Simulation summary

CuHAsO$_{4}$·H$_{2}$O (P-1)
functional: hybrid DFT (HSE06)
calculated E$_{g}$ (direct): 3.88 eV

NaLiTcBr$_{6}$ (P-31c)
functional: hybrid DFT (HSE06)
calculated E$_{g}$ (direct): 2.69 eV

Fr$_{2}$Cu$_{2}$F$_{7}$ (C2/m)
functional: hybrid DFT (HSE06)
calculated E$_{g}$ (direct): 1.05 eV
calculated fundamental gap including spin–orbit effects: 0.97 eV

SnSiS3 (P21/c)
functional: hybrid DFT (HSE06)
calculated E$_{g}$ (direct): 2.49 eV
calculated fundamental gap including spin–orbit effects: 2.46 eV
calculated minimum direct band gap with spin-orbit coupling: 2.46 eV

Tb$_{7}$MnBr$_{12}$ (R-3)
functional: r2SCAN+rVV10
remark: 4f levels left out
calculated E$_{g}$ (direct): 0.38 eV

CuSe$_{3}$Br (Pmna)
functional: hybrid DFT (HSE06)
calculated E$_{g}$ (direct): 2.21 eV
calculated fundamental gap including spin–orbit effects: 1.91 eV
measured: CuSe3Br (phase not stated): optical gap = 2.0 eV (single crystal, 298 K, approximate value, spectral reflectance)

Li$_{2}$CoGeO$_{4}$ (Pc)
functional: hybrid DFT (HSE06)
calculated E$_{g}$ (direct): 4.04 eV

CsCd4P3 (P4/mmm)
functional: hybrid DFT (HSE06)
calculated E$_{g}$ (direct): 1.20 eV
calculated fundamental gap including spin–orbit effects: 1.19 eV

RbVI$_{3}$ (P6$_{3}$cm)
functional: hybrid DFT (HSE06)
calculated E$_{g}$ (direct): 3.80 eV
calculated fundamental gap including spin–orbit effects: 3.70 eV

Tl$_{2}$Mn(SO$_{4}$)$_{2}$·6H$_{2}$O (P2$_{1}$/c)
functional: hybrid DFT (HSE06)
calculated E$_{g}$ (direct): 4.96 eV
calculated fundamental gap including spin–orbit effects: 4.67 eV

C$_{14}$H$_{19}$BF$_{2}$O$_{3}$ (P-1)
functional: r2SCAN+rVV10
calculated E$_{g}$ (direct): 3.59 eV

Pu$_{2}$(CN$_{2}$)$_{3}$ (C2/m)
functional: hybrid DFT (HSE06)
calculated E$_{g}$ (direct): 2.76 eV